| Formula | Symmetry | System | Functional | Remark | Highest zone-center phonon frequency [cm-1] |
|---|---|---|---|---|---|
| ordered In0.5Ga0.5As0.5Sb0.5 | Pmm2, orthorhombic | - | PET-OMAD-S (machine-learned potential) | without LO-TO splitting | 219 |
| Rb4CuSbBr3 | P-6m2 | - | PET-OMat-S (machine-learned potential) | without LO-TO splitting | 363 |
| HfZn3 | Pm-3m, cubic | - | RPBE | without LO-TO splitting | 179 |
| RuCoNi2Al4 | R-3m, rhombohedral | - | SevenNet-0 (machine-learned potential) | without LO-TO splitting | 284 |
| TiAgAl2 | P4/mmm | - | PBE | without LO-TO splitting | 322 |
| Sn2Pb3Si3 | P3m1, trigonal | - | MACE-MPA-0 (machine-learned potential) | without LO-TO splitting | 269 |
| ordered Mg0.5Zn0.5O | Cmmm, orthorhombic | under biaxial strain of +1.6% in the (001) plane, other dimensions fixed | rigid-ion Morse (force field) | without LO-TO splitting | 677 |
| CaZrO3 (calcium zirconate) | P4mm, tetragonal | - | SevenNet-0 (machine-learned potential) | without LO-TO splitting | 590 |